[PET-OMat-S (machine-learned potential)] rhombohedral InSc5Y2N8 (space group R3m), V_N⁰ defect (site 6 of 8), 48-atom cell, from the pure elements: formation energy = 1.76 eV
[GGA-PBEsol] orthorhombic Al6NiCo3Ru2 (space group Pmmm), V_Al⁰ defect (next to 6 Al, 4 Co, 2 Ni and 2 Ru), 24-atom cell, from the pure elements: formation energy = 3.78 eV